Crystal & System & Functional & Remark & Quadrupole coupling constant C_Q of ¹¹⁵In [MHz] & Quadrupolar asymmetry \\
\hline
amorphous indium-zinc oxide (2:1 In:Zn) & In atom (bonded to 6 O at 2.11 to 2.48 Å), undefected host, quenched structure no. 8 & r2SCAN meta-GGA & such values missed their lab check, which had only other elements; a learned potential made the glass & 157 & 0.40 \\
amorphous In-Zn oxide (In:Zn = 5:1) & In atom (bonded to 5 O at 2.03 to 2.39 Å), defect-free, quenched sample 5 & r2SCAN meta-GGA & such values missed their lab check, which had only other elements; a learned potential made the glass; the sign means little, as η is near 1 & -318 & 0.94 \\
amorphous indium-gallium oxide (2:1 In:Ga) & In atom (bonded to 6 O; 3.89 Å from the defect) at an O vacancy (charge 0; the missing O was bonded to 4 In; nearest metals In at 1.6 Å, In at 2.2 Å, In at 2.2 Å, In at 2.6 Å and In at 3.6 Å) & r2SCAN meta-GGA & such values missed their lab check, which had only other elements; a learned potential made the glass & -115 & 0.80 \\
a-InGaZnO (In:Ga:Zn = 3:2:1) & In atom (bonded to 5 O; to 6 O without the defect; 2.57 Å from the defect) at an O vacancy holding one H (charge +1; as H on metal; the missing O was bonded to 2 In and 2 Ga; nearest metals Ga at 1.8 Å, Ga at 2.1 Å, In at 2.5 Å, In at 2.6 Å and In at 3.6 Å) & r2SCAN meta-GGA & such values missed their lab check, which had only other elements; a learned potential made the glass & 349 & 0.45 \\